Simulation summary

As measured, Al0.5In0.5N (alloy, wurtzite, P63mc) has an optical gap of 2.56 eV (film, sputtered on sapphire, degenerate n-type 10^20-10^21 cm-3, Burstein-Moss shifted). According to WC, InAlN2 in R-3m (P = 2.5 GPa) has a calculated band-gap energy of 2.02 eV.
According to HSE06+D3(BJ), Te2Se in R3m (+2.4% biaxial strain in the (0001) plane) has a calculated band-gap energy of 0.48 eV.
According to DD-RSH-CAM, RbKHgTe in F-43m has a calculated band-gap energy of 2.69 eV.
According to HSE, SrCd2O3 in Immm (on the lattice of SrZn2O3) has a calculated band-gap energy of 1.44 eV.
At the GGA-PBEsol level, NiCuIn4 in P4/mmm (constrained to the NiAgIn4 lattice) shows a calculated band-gap energy of 0.00 eV.
In the lab, BaCu2S2 (α, Pnma) shows a band gap of 2.3 eV. According to DD-r²SCANH, BaCu2S2 in I41/amd has a calculated band-gap energy of 3.14 eV.
According to HSE, KAcSn2Se4 in I4/mmm has a calculated band-gap energy of 0.60 eV.
At the GW (G0W0 from r²SCAN) level, Pb2Hg3Te5 in I-4m2 shows a calculated band-gap energy of 0.82 eV.